crystal	space group	case	functional	remark	result	measured
AsBInSb	Pmm2	-	r2SCAN+rVV10	-	DOS within ~0.2 eV of E$_F$ 0.448 states/eV per atom; average band velocity magnitude at E$_F$ 6.989 10⁵ m/s	-
Al$_3$As$_2$Sb	P3m1	on the lattice of Ga3As2Sb	PBE0	-	calculated E$_g$ 1.96 eV	-
MoSeTe	-	2D slab, +3% uniaxial strain along a shortest lattice vector, other dimensions held	Stillinger-Weber (force field)	-	lowest ω$_{opt}$(Γ) (< 0 if imaginary) 136.2 1/cm	-
Cl$_8$LuTa	P2	-	PBE+D3(BJ)	-	cell volume per atom 27.3 A^3/atom	-
GeO$_4$Zr	P-4m2	on the lattice of HfZrO4	DFT-PBE	-	calculated E$_g$ 0.21 eV	-
GaN$_2$Sc	R3m	-	PET-OMat-S+D3(BJ) (machine-learned potential)	-	ΔE$_f$ -1.11 eV per atom	-
CuAu-ordered GaInSb$_2$	-	+1% biaxial strain in the (001) plane	rSCAN	without LO-TO splitting	highest Γ-point phonon frequency 203 1/cm	-
HgTe	P3221	-	DFT-PBEsol	-	a-axis length 4.517 angstrom; c-axis length 10.16 angstrom; density ρ 9.103 g/cc; mean nearest-neighbour (NN) spacing 2.743 angstrom	HgTe (phase not stated): density = 8.1 g/cm³ (4 K)